First-principles data

DFT-r2SCAN run on rhombohedral Au3NO3Se (space group R3c) finished: lowest Γ-point phonon frequency excluding acoustic modes (imaginary reported as negative) = 38.21 1/cm
MACE-MPA-0 (machine-learned potential) run on In7Te (space group Fm-3m), +1.5% uniaxial strain along [110] finished: E_strain = 0.206 meV atom⁻¹, uniaxial stress (+ tensile, − compressive) = 0.146 GPa
DFT-PBEsol run on orthorhombic Zr2CdN (space group Cmcm) finished: θD from elastic constants = 407.2 K
r²SCAN+D3(BJ) run on WPt6Ti5 (space group Cmmm) finished: enthalpy of formation = -0.88 eV per atom
PET-OMat-S (machine-learned potential) run on hexagonal Co3Pd (space group P-6m2) finished: lowest Γ-point phonon frequency excluding acoustic modes (imaginary reported as negative) = 90.50 1/cm
PET-OMAD-S (machine-learned potential) run on rhombohedral ordered In0.625Al0.375P0.5Sb0.5 (space group R3m) finished: elastic stiffness c44 = 20.80 GPa, Poisson's ratio (Voigt–Reuss–Hill average) = 0.307, Vickers hardness (empirical model) = 3.624 GPa, vL (polycrystal) = 4.264 km s⁻¹, polycrystalline shear wave velocity = 2.249 km s⁻¹, θD from elastic constants = 247.4 K
DFT-PBEsol run on tetragonal Ni3Au4 (space group I4/mmm), +1.2% [100] uniaxial strain finished: calculated bandgap energy = 0.00 eV
MACE-MPA-0 (machine-learned potential) run on tetragonal YSc4Ru5 (space group P4/mmm) finished: modulus of rigidity (Hill average) = 47.42 GPa, Young's modulus (Voigt–Reuss–Hill average) = 127.0 GPa, elastic stiffness c11 = 241.5 GPa, elastic stiffness c12 = 65.54 GPa, elastic stiffness c13 = 76.37 GPa, elastic stiffness c33 = 264.4 GPa